amorphous InGaZnO4 of low density (5.24 g/cm³), In atom (bonded to 5 O at 2.05 to 2.23 Å), defect-free, quenched sample 2 by LAK on r2SCAN geometries (remark: such values missed their lab check, which had only other elements; a learned potential made the glass) => quadrupole coupling C_Q of ¹¹⁵In 239 MHz